Simulation summary

Within r²SCAN, CaAgSn3 (space group Cm) is found to have a unscreened plasma energy of free electrons of 5.06 eV, a least unscreened plasma energy over polarisations of 2.08 eV, a lowest plasmon of 11.73 eV, a plasmonic quality −ε1/ε2 at 633 nm of 0.00, a sunlight absorbed by an opaque piece of 38 % and a daylight through a 10 nm film of 20 %.